* amorphous InGaZnO4 (cooled at 270 K/ps), Zn atom (neighbours O at 1.86, 1.94, 2.08 and 2.11 Å; nearest metal In at 3.02 Å; 2.69 Å from the defect) at an O vacancy (charge +2; the missing O was bonded to 1 In, 1 Ga and 1 Zn; nearest metals In at 2.6 Å, Zn at 2.7 Å, Zn at 2.8 Å, Ga at 2.9 Å and In at 3.1 Å): r²SCAN (remark: not checked against measurements; a learned potential made the glass; includes a lasting rearrangement of the glass; without the cell's charged background, about 0.2 eV higher per unit of positive charge; with the core hole its sign may differ) Zn 1s BE shift (initial state only) vs. mean Zn BE of the defect-free film 0.76 eV, initial-state Zn 1s core-level shift (CLS) from the same atom's binding energy in the pristine structure 0.89 eV